First-principles data

formula	space group	case	theory	wavenumber of the lowest-lying optical phonon at the Brillouin zone centre (negative if imaginary) [cm^-1]
Pb2CaLi	F-43m	constrained to the LiCaIn2 lattice	MACE-MPA-0 (machine-learned potential)	84.93
SbAlP2	R3m	-	GGA-PBEsol	50.42
rhombohedral antimony	R-3m	+6.75% shear, axes [0001] and [1-100]	DFT-LDA	65.01
SnZn2SiO6	R3	-	MACE-MPA-0 (machine-learned potential)	95.60